Calculated properties

wurtzite ZnO in P63mc, interstitial H by derived from HSE06, and from a hydrogen-like model (on r2SCAN's band mass), and from the study of a defect (r2SCAN, against HSE06's band edges) => formation energy of H⁺ with the Fermi level at the H donor level 1.86 eV
Dy2O3 in P-3m1, interstitial H by derived from HSE06, and from the study of a defect (r2SCAN, against HSE06's band edges) (remark: 4f levels left out) => formation energy of H⁺ with the Fermi level at the H donor level 2.03 eV
pretulite (O₄PSc), interstitial H by derived from HSE06, and from the study of a defect (r2SCAN, against HSE06's band edges) => formation energy of H⁺ with the Fermi level at the H donor level 3.11 eV
lead bismuth vanadium oxide PbBiVO₅ in C2/m, interstitial H by derived from HSE06, and from the study of a defect (r2SCAN, against HSE06's band edges, with one trapped carrier's self-interaction removed), and from the study of a defect (r2SCAN, against HSE06's band edges) => formation energy of H⁺ with the Fermi level at the H donor level 1.27 eV
scheelite ErO₄V, interstitial H by derived from HSE06, and from the study of a defect (r2SCAN, against HSE06's band edges) (remark: 4f levels left out) => formation energy of H⁺ with the Fermi level at the H donor level 1.28 eV
Ba₂O₈Si₃ in P2₁, interstitial H by derived from HSE06, and from the study of a defect (r2SCAN, against HSE06's band edges) => formation energy of H⁺ with the Fermi level at the H donor level 1.99 eV
magnesium scandium oxide MgSc₂O₄ in Fd-3m, interstitial H by derived from HSE06, and from the study of a defect (r2SCAN, against HSE06's band edges) => formation energy of H⁺ with the Fermi level at the H donor level 2.67 eV
alpha-cristobalite O₂Si in P4₁2₁2, interstitial H by derived from HSE06, and from the study of a defect (r2SCAN, against HSE06's band edges) => formation energy of H⁺ with the Fermi level at the H donor level 3.13 eV